Compound & Symmetry & Case & Functional & Remark & Result \\
\hline
WSSe & - & ultrathin sheet, two layers, parallel, Se over W & HSE06 & - & theoretical band gap 1.5 eV \\
ZnMgCd$_{2}$SeTe$_{3}$ & Pm, no. 6 & 1 + 1 superlattice & GLLB-SC & - & theoretical band gap 1.8 eV \\
Al$_{2}$Fe$_{4}$WV & P4/mmm, no. 123 & 1 + 1 superlattice & r2SCAN & doubtful & density of states within about 0.4 eV of the Fermi level 0.476 states/eV per atom; spin polarisation near the Fermi level 77.71 % \\
Ge$_{4}$S$_{4}$Se$_{3}$Te & P3m1, no. 156 & - & r2SCAN+rVV10 & doubtful: it includes the strain energy of another functional's geometry & formation energy -0.2 eV/atom \\